Bi$_{3}$Th$_{5}$ (P6$_{3}$/mcm) by r2SCAN+rVV10 -> average Bader volume of Th 30.1 Å3, average Bader volume of Bi 34.5 Å3
Al$_{2}$CuNiLa (P4/nmm) by r²SCAN -> average Bader volume of La 21.7 Å3, average Bader volume of Ni 25.0 Å3, average Bader volume of Cu 20.7 Å3, average Bader volume of Al 11.7 Å3
Au$_{3}$PtCa$_{3}$ (C2/m) by r²SCAN -> average Bader volume of Ca 14.1 Å3, average Bader volume of Pt 27.1 Å3, average Bader volume of Au 31.8 Å3
RuAgRbCl$_{6}$ (C2) by r2SCAN+rVV10 -> average Bader volume of Rb 28.0 Å3, average Bader volume of Ag 20.6 Å3, average Bader volume of Ru 12.5 Å3, average Bader volume of Cl 28.4 Å3
ZnRu$_{2}$B (Cmcm) by r²SCAN -> average Bader volume of Ru 14.6 Å3, average Bader volume of Zn 10.9 Å3, average Bader volume of B 6.9 Å3
AlIn$_{2}$Sc$_{3}$ (P4/mmm) by r²SCAN -> average Bader volume of Sc 13.5 Å3, average Bader volume of In 30.0 Å3, average Bader volume of Al 27.4 Å3
Sn$_{2}$CaSrS$_{4}$ (P2/m) by r2SCAN+rVV10 -> average Bader volume of Sr 18.1 Å3, average Bader volume of Ca 13.8 Å3, average Bader volume of Sn 22.8 Å3, average Bader volume of S 30.7 Å3
Zr2CoPd (C2/m) by r²SCAN -> average Bader volume of Zr 14.6 Å3, average Bader volume of Co 18.5 Å3, average Bader volume of Pd 22.7 Å3
Cs5BiMo4O16 (C2/c) by r²SCAN -> average Bader volume of Cs 34.0 Å3, average Bader volume of Bi 18.8 Å3, average Bader volume of Mo 11.4 Å3, average Bader volume of O 18.2 Å3
ScPdGa2 (Pnma) by r²SCAN -> average Bader volume of Sc 11.6 Å3, average Bader volume of Pd 20.4 Å3, average Bader volume of Ga 17.5 Å3
Hf$_{2}$La$_{3}$O$_{4}$N$_{3}$ (Imm2) by r²SCAN -> average Bader volume of La 19.9 Å3, average Bader volume of Hf 10.0 Å3, average Bader volume of O 14.2 Å3, average Bader volume of N 15.0 Å3
AuSeO$_{3}$ (P-1) by r2SCAN+rVV10 -> average Bader volume of Au 20.8 Å3, average Bader volume of Se 15.8 Å3, average Bader volume of O 14.7 Å3
calcium tellurite (P2$_{1}$/c) by r²SCAN -> average Bader volume of Ca 12.1 Å3, average Bader volume of Te 23.7 Å3, average Bader volume of O 16.6 Å3
C24H22O4 (P-1) by r2SCAN+rVV10 -> average Bader volume of C 9.9 Å3, average Bader volume of H 6.2 Å3, average Bader volume of O 15.4 Å3
BiBa$_{6}$S$_{2}$I$_{3}$ (C2/m) by r2SCAN+rVV10 -> average Bader volume of Ba 30.5 Å3, average Bader volume of Bi 57.6 Å3, average Bader volume of S 38.0 Å3, average Bader volume of I 52.2 Å3
Ti4Ir7Si6 (Im-3m) by r²SCAN -> average Bader volume of Ti 9.6 Å3, average Bader volume of Ir 19.7 Å3, average Bader volume of Si 11.4 Å3
V$_{4}$MnCu$_{3}$O$_{14}$ (P1) by r2SCAN+U -> average Bader volume of Cu 10.9 Å3, average Bader volume of Mn 11.1 Å3, average Bader volume of V 7.5 Å3, average Bader volume of O 15.9 Å3
LiAgPuBr6 (P-31c) by r2SCAN+U -> average Bader volume of Li 4.0 Å3, average Bader volume of Ag 20.5 Å3, average Bader volume of Pu 19.3 Å3, average Bader volume of Br 36.7 Å3
C$_{10}$H$_{8}$O$_{4}$ (P-1) by r2SCAN+rVV10 -> average Bader volume of C 8.8 Å3, average Bader volume of H 5.1 Å3, average Bader volume of O 15.6 Å3
Au$_{2}$Cu$_{3}$Ni$_{2}$ (C2/m) by r²SCAN -> average Bader volume of Ni 11.1 Å3, average Bader volume of Cu 11.1 Å3, average Bader volume of Au 17.6 Å3
Rh$_{5}$ZrHf$_{4}$ (P4/mmm) by r²SCAN -> average Bader volume of Hf 13.1 Å3, average Bader volume of Zr 14.8 Å3, average Bader volume of Rh 21.3 Å3
V$_{4}$AgSe$_{8}$ (C2/m) by r²SCAN -> average Bader volume of Ag 18.8 Å3, average Bader volume of V 10.0 Å3, average Bader volume of Se 27.6 Å3
Ga$_{2}$Au$_{2}$ZrCa (P-6m2) by r²SCAN -> average Bader volume of Ca 14.2 Å3, average Bader volume of Zr 14.5 Å3, average Bader volume of Au 27.5 Å3, average Bader volume of Ga 18.9 Å3
Sr3Ni3Ga4 (R3m) by r²SCAN -> average Bader volume of Sr 20.4 Å3, average Bader volume of Ni 18.0 Å3, average Bader volume of Ga 24.4 Å3